DFT results

crystal, case, functional, remark, result
oxygen vacancy with incorporated hydrogen near the interface between amorphous HfO2 and the amorphous SiO2 beneath it, "0.3 Å deep in a-HfO2, measured from interface 1", TASK, one site in one model; a metastable level in HSE06; the same calculation in HSE06 missed its lab check, thermodynamic transition level ε(+1/0) relative to the valence band maximum of amorphous HfO2 4.27 eV
an O vacancy near the interface of amorphous HfO2 on amorphous Al2O3, "0.5 Å into the amorphous Al2O3 from interface 2, at a site bonded to 2 Al + 1 Hf", TASK, one site in one model; a metastable level in HSE06; the glass itself may hold the carrier; the same calculation in HSE06 missed its lab check, thermodynamic transition level ε(0/-1) relative to the valence band maximum of amorphous HfO2 4.53 eV; thermodynamic transition level ε(-1/-2) relative to the valence band maximum of amorphous HfO2 4.44 eV